First-principles data

- W₂SiP (P4mm, No. 99): RPA@r2SCAN E_f -0.2 eV per atom